Simulation summary

According to DFT (r2SCAN), the Au2BaP4 (100) surface (space group Fddd) (6.5 Å thick) (remark: doubtful: it includes the strain energy of another functional's geometry) has a surface energy per unit area of 1.04 J/m2.